| Compound | Symmetry | Case | Functional | Remark | Result | experiment |
|---|---|---|---|---|---|---|
| CrCo3 | R-3m | - | PET-OMat-S (machine-learned potential) | - | wavenumber of the lowest-lying optical phonon at the Brillouin zone centre (negative if imaginary) 104.7 cm^-1 | - |
| cubic BaZrO3 | Pm-3m | -1.6% biaxial strain in the (110) plane | GGA-PBE | - | wavenumber of the lowest-lying optical phonon at the Brillouin zone centre (negative if imaginary) 91.79 cm^-1; mean clamped-ion dielectric constant 4.877 | unstrained BaZrO3 (Pm-3m): electronic permittivity = 4 |
| zincblende zinc monosulfide | No. 216 | -2% equibiaxial strain in (111) | WC | - | wavenumber of the lowest-lying optical phonon at the Brillouin zone centre (negative if imaginary) 298.9 cm^-1 | - |
| InGaY2N4 | No. 111 | - | GGA-PBE | - | wavenumber of the lowest-lying optical phonon at the Brillouin zone centre (negative if imaginary) 122.5 cm^-1 | - |
| Mg3ZnS4 | Pm-3m | -2.25% biaxial strain in the (001) plane | PET-OMAD-S+D3(BJ) (machine-learned potential) | - | wavenumber of the lowest-lying optical phonon at the Brillouin zone centre (negative if imaginary) 42.50 cm^-1 | - |
| Sn6O | P-31c | - | SevenNet-0 (machine-learned potential) | - | wavenumber of the lowest-lying optical phonon at the Brillouin zone centre (negative if imaginary) -117.4 cm^-1 | - |
| cerium hexaboride | No. 221 | under uniaxial strain of +1% in the [111] direction | SevenNet-l3i5 (machine-learned potential) | - | wavenumber of the lowest-lying optical phonon at the Brillouin zone centre (negative if imaginary) 137.6 cm^-1 | - |
| Rb2ClBr | P4/mmm | - | GGA-PBE | - | wavenumber of the lowest-lying optical phonon at the Brillouin zone centre (negative if imaginary) 39.10 cm^-1; mean clamped-ion dielectric constant 2.704; polarization-averaged long-wavelength refractive index 1.644; ne − no -0.006 | - |
| ordered AlP0.5As0.5 | No. 160 | - | GGA-PBE | - | wavenumber of the lowest-lying optical phonon at the Brillouin zone centre (negative if imaginary) 92.50 cm^-1 | - |
| Ti4NbN5 | No. 166 | - | PET-OMat-S (machine-learned potential) | - | wavenumber of the lowest-lying optical phonon at the Brillouin zone centre (negative if imaginary) 114.3 cm^-1 | - |
| ω-hafnium metal | - | - | PET-OMat-S (machine-learned potential) | - | wavenumber of the lowest-lying optical phonon at the Brillouin zone centre (negative if imaginary) 49.24 cm^-1 | - |
| PbSnAs2 | R3m | - | PBE+D3(BJ) | - | wavenumber of the lowest-lying optical phonon at the Brillouin zone centre (negative if imaginary) 29.72 cm^-1 | - |
| cadmium(II) telluride | - | (001) in-plane biaxial strain of -3%, no out-of-plane cell relaxation | SevenNet-0 (machine-learned potential) | - | wavenumber of the lowest-lying optical phonon at the Brillouin zone centre (negative if imaginary) 142.7 cm^-1 | - |
| ordered Ge0.75Sn0.25 | No. 164 | +1.6% equibiaxial strain in (0001) | SevenNet-l3i5 (machine-learned potential) | - | wavenumber of the lowest-lying optical phonon at the Brillouin zone centre (negative if imaginary) 34.52 cm^-1 | - |
| Ir7GeSi | No. 156 | - | MACE-MPA-0 (machine-learned potential) | - | wavenumber of the lowest-lying optical phonon at the Brillouin zone centre (negative if imaginary) 59.25 cm^-1 | - |
| lanthanum orthotantalate | No. 115 | lattice parameters set to YTaO4 values | GGA-PBE | - | wavenumber of the lowest-lying optical phonon at the Brillouin zone centre (negative if imaginary) -183.2 cm^-1 | - |
| La3Ge2N3O4 | Immm | - | MACE-MPA-0 (machine-learned potential) | - | wavenumber of the lowest-lying optical phonon at the Brillouin zone centre (negative if imaginary) 50.77 cm^-1 | - |
| ZnIn6SiN8 | P3m1 | - | GFN1-xTB (tight binding) | - | wavenumber of the lowest-lying optical phonon at the Brillouin zone centre (negative if imaginary) 61.12 cm^-1 | - |
| matlockite (PbFCl) | - | -2.25% equibiaxial strain in (001) | GGA-PBEsol | - | wavenumber of the lowest-lying optical phonon at the Brillouin zone centre (negative if imaginary) 46.44 cm^-1 | - |
| NiCuAl2 | No. 123 | +2.4% equibiaxial strain in (001) | MACE-MPA-0 (machine-learned potential) | - | wavenumber of the lowest-lying optical phonon at the Brillouin zone centre (negative if imaginary) 132.5 cm^-1 | - |
| Co4HfZrSi4 | No. 12 | - | PET-OMat-S (machine-learned potential) | - | wavenumber of the lowest-lying optical phonon at the Brillouin zone centre (negative if imaginary) 96.31 cm^-1 | - |
| TiSiC2 | No. 186 | - | PET-OMat-S (machine-learned potential) | - | wavenumber of the lowest-lying optical phonon at the Brillouin zone centre (negative if imaginary) 87.13 cm^-1 | - |
| PdSiAs | No. 216 | - | MACE-MPA-0 (machine-learned potential) | - | wavenumber of the lowest-lying optical phonon at the Brillouin zone centre (negative if imaginary) 124.2 cm^-1 | - |
| Nb2CN | Pmm2 | -1% biaxial strain in the (100) plane | GGA-PBE | - | wavenumber of the lowest-lying optical phonon at the Brillouin zone centre (negative if imaginary) 186.8 cm^-1 | - |
| SrSnSe3 | No. 186 | - | GGA-PBE | - | wavenumber of the lowest-lying optical phonon at the Brillouin zone centre (negative if imaginary) -77.97 cm^-1 | - |
| HfZrMo2N4 | No. 25 | - | MACE-MPA-0 (machine-learned potential) | doubtful: it relaxed to a cell whose proportions differ from the given one's by over 8% | wavenumber of the lowest-lying optical phonon at the Brillouin zone centre (negative if imaginary) -100.7 cm^-1 | - |
| SrHgPBr | No. 25 | - | MACE-MPA-0+D3(BJ) (machine-learned potential) | - | wavenumber of the lowest-lying optical phonon at the Brillouin zone centre (negative if imaginary) 38.67 cm^-1 | - |
| LuBiTi2O6 | No. 123 | - | MACE-MPA-0 (machine-learned potential) | - | wavenumber of the lowest-lying optical phonon at the Brillouin zone centre (negative if imaginary) -171.3 cm^-1 | - |
| V6SiAs | No. 200 | - | GGA-PBE | - | wavenumber of the lowest-lying optical phonon at the Brillouin zone centre (negative if imaginary) 158.7 cm^-1 | - |
| MgCuP | No. 62 | +2% equibiaxial strain in (100) | SevenNet-l3i5 (machine-learned potential) | - | wavenumber of the lowest-lying optical phonon at the Brillouin zone centre (negative if imaginary) 62.11 cm^-1 | - |
| SnSi5 | No. 119 | - | r²SCAN | - | wavenumber of the lowest-lying optical phonon at the Brillouin zone centre (negative if imaginary) 93.23 cm^-1 | - |
| LuRuB | No. 189 | - | PET-MAD-S 1.6 (machine-learned potential) | - | wavenumber of the lowest-lying optical phonon at the Brillouin zone centre (negative if imaginary) 49.99 cm^-1 | - |